crystal & space group & case & theory & remark & surface energy [J/m²] \\
\hline
Nb₂PdSi₂ & P4/mbm & (100) slab, 9.6 Å thick film & vdW-DF2 & doubtful: it includes the strain energy of another functional's geometry & 1.80 \\
ScAuZnAl & F4̄3m & (110) slab, 6.8 Å thick film & DFT-PBEsol & - & 1.27 \\
TiMnRh2 & P4/mmm & (110) surface, 8.7 Å film & DFT-PBEsol & - & 2.12 \\
FeCoNi3 & I4mm & (110) surface, 3.5 Å film & DFT-r2SCAN & - & 2.45 \\
Hg2Zn2S3Se & Cm & (010) surface, 10.0 Å film & DFT-r2SCAN & - & 0.29 \\
CaMg₃Cu₃ & P6₃/m & (0001) slab, 8.4 Å thick film & r²SCAN+D3(BJ)-ATM & - & 1.02 \\
HfPdNi & I4mm & (110) slab, 4.6 Å thick film & PET-OMat-S (machine-learned potential) & - & 1.49 \\
SrLaIr₂Ge₄ & Amm2 & (010) slab, 6.6 Å thick film & DFT-HSE06 & doubtful: it includes the strain energy of another functional's geometry & 1.21 \\
MnFe2Ni3 & C2/m & (100) surface, 11.1 Å film & r²SCAN+rVV10 & doubtful: it includes the strain energy of another functional's geometry & 2.57 \\
gallium antimonide & I4̄m2 & (100) slab, 10.9 Å thick film & DFT-PBEsol & - & 0.39 \\
Zr₄InGeN₂ & P6̄m2 & (112̄0) slab, 8.1 Å thick film & WC & doubtful: it includes the strain energy of another functional's geometry & 1.91 \\
Cs2AgAuTe2 & P-6m2 & (11-20) surface, 4.7 Å film & DFT (LDA) & doubtful: it includes the strain energy of another functional's geometry & 0.36 \\
LaAu₃Ge & Cm & (010) slab, 13.0 Å thick film & PET-OMat-S (machine-learned potential) & - & 0.80 \\
MgGa & Cmcm & (100) slab, 9.8 Å thick film & DFT-r2SCAN & - & 0.85 \\
CsClF₆ & R3̄m & (112̄0) slab, 14.3 Å thick film & PBEsol+D3 & doubtful: it includes the strain energy of another functional's geometry & 0.30 \\
TiCoSi & P2₁/m & (010) slab, 7.3 Å thick film & DFT (LDA) & doubtful: it includes the strain energy of another functional's geometry & 2.95 \\
Cd3Se2Te & Imm2 & (010) surface, 13.2 Å film & DFT (LDA) & doubtful: it includes the strain energy of another functional's geometry & 0.48 \\
Y₂ScRh₃ & Cmmm & (100) slab, 9.4 Å thick film & DFT-r2SCAN & - & 1.50 \\
ScZr₅N₆ & C2/m & (010) slab, 9.6 Å thick film & SevenNet-l3i5 (machine-learned potential) & - & 2.30 \\
MgTbNi & Cmcm & (001) slab, 9.9 Å thick film & PET-OMat-S (machine-learned potential) & - & 1.02 \\
Ga₃BNAs₃ & Cm & (010) slab, 5.5 Å thick film & r²SCAN+rVV10 & doubtful: it includes the strain energy of another functional's geometry & 0.63 \\
MgPdAuZn & F4̄3m & (110) slab, 8.8 Å thick film & DFT (LDA) & doubtful: it includes the strain energy of another functional's geometry & 1.24 \\
La₂SnO & P4/nmm & (001) slab, 9.2 Å thick film & SOGGA & doubtful: it includes the strain energy of another functional's geometry & 0.51 \\
alpha-osmium tetraphosphide & - & (010) slab, 18.7 Å thick film & r²SCAN+SOC & doubtful: it includes the strain energy of another functional's geometry & 1.63 \\